Ta2MnPd9 (No. 123) by DFT-r2SCAN -> largest spin moment within a sphere 4.33 μB
Rb3MgNi2F9 (No. 164) by r2SCAN+U -> largest spin moment within a sphere 1.76 μB
Bi2NiPdO6 (P21/c) by r2SCAN+U -> largest spin moment within a sphere 1.65 μB, best other order less best altermagnet -10 meV per magnetic atom
VTe (No. 129) by r2SCAN+rVV10 -> largest spin moment within a sphere 1.75 μB
Ca2FeRhO6 (P21/c) by r2SCAN+U -> largest spin moment within a sphere 3.86 μB, best other order less best altermagnet -29 meV per magnetic atom
AgMnF6 (No. 139) by r2SCAN+U -> largest spin moment within a sphere 2.57 μB
TiCoPtZn (No. 216) by DFT-r2SCAN -> largest spin moment within a sphere 1.60 μB
Bi2Ga2Cr2O9 (Pbam) by r2SCAN+U -> largest spin moment within a sphere 2.39 μB, best other order less best altermagnet -11 meV per magnetic atom
KCeMnWO6 (R3m) by r2SCAN+U -> largest spin moment within a sphere 4.11 μB
GdYO2S (No. 156) by DFT-r2SCAN -> largest spin moment within a sphere 6.85 μB
K2Ag3Br8 (No. 12) by r2SCAN+rVV10 -> largest spin moment within a sphere 0.17 μB
Sr4MgV3O12 (No. 139) by r2SCAN+U -> largest spin moment within a sphere 0.71 μB